Computed values

According to r2SCAN+rVV10, an O atom (in C3CoO3; bonded to C, and to Ti of the surface; O-C 1.23 Å, O-surface Ti 2.11 Å) of reacted Co(CO)3(NO) (split into C3CoO3 (on Si and Ti), N (on Si and Ti) and O (on Si and Ti)) on bare C54-TiSi2(001) (coverage 0.64 per nm²) (remark: the thin slab distorts; the surface is metastable, as it has a lower form; other products may be lower) has a height along the surface normal, measured from the adsorbate-free slab's topmost heavy atom of 2.1 Å.
At the LAK on r2SCAN geometries level, an H atom (of a hydroxyl; nearest O at 0.973 and 1.90 Å; its O has Ga at 2.02 Å (which has 5 O), Ga at 2.03 Å (5 O)) at interstitial H (charge -1; as a hydroxyl; nearest metals Ga at 2.3 Å, Ga at 2.5 Å, Ga at 2.6 Å, Ga at 2.7 Å and Ga at 2.9 Å) in amorphous In-Ga-O with In:Ga = 1:5 (remark: such values missed their lab check, which had only other elements; a learned potential made the glass; metals trap two of the electrons, and in HSE06 such forms are almost never as stable as charge +1; includes a lasting rearrangement of the glass) shows a ²H NMR quadrupolar coupling parameter C_Q of 0.267 MHz and a η (EFG) of 0.05.
At the rev-vdW-DF2 level, AlH(N(CH3)2)2 adsorbed on Al-terminated Ni2Al3(10-11) (remark: this method missed its lab check on binding energies) shows a free energy of adsorption with harmonic vibrational contributions at 200 °C and 10 Pa of -1.65 eV, a free energy of adsorption with harmonic vibrational contributions at 300 °C and 10 Pa of -1.33 eV and a free energy of adsorption with harmonic vibrational contributions at 400 °C and 10 Pa of -1.01 eV.
According to r2SCAN with half a core hole, an O atom (neighbours Zn at 1.99 Å (which has 4 O), In at 2.09 Å (6 O), In at 2.11 Å (5 O), In at 2.43 Å (6 O)) in amorphous In-Zn-O with In:Zn = 1:2 (no defects, quench #7, broadening = 1 eV, energy calibrated to expt. ZnO peak) (remark: such values missed their lab check; a learned potential made the glass) has an O K-edge absorption onset at a cross section of 0.25 Mb of 531.23 eV, a centre of gravity of the oxygen K-edge X-ray absorption spectrum over 528–548 eV of 538.68 eV, a position of the 1st of 3 absorption peaks at the O K edge of 534.5 eV, an O K-edge photoabsorption peak location (no. 2 of 3) of 537.9 eV and an energy of the 3rd of 3 peaks in the O K-edge XAS spectrum of 545.2 eV.